{"formula": "YTi3N4", "sg": "P63/mmc", "xc": "DFT-HSE06", "mean atomic volume [Å3/atom]": 10.3}
{"formula": "Mn5Mo2", "sg": "I4/mmm", "xc": "PET-OMat-S (machine-learned potential)", "formation energy from the elements [eV atom⁻¹]": 0.11}
{"formula": "In8O8Te3S", "sg": "P4/mmm", "xc": "DFT-PBEsol", "mean atomic volume [Å3/atom]": 16.9}
{"formula": "KCu4S3", "sg": "P4/mmm", "case": "-2% biaxial strain in the (001) plane", "xc": "MS-PBEl", "density of states within about 0.2 eV of the Fermi energy [states/eV per atom]": 0.445}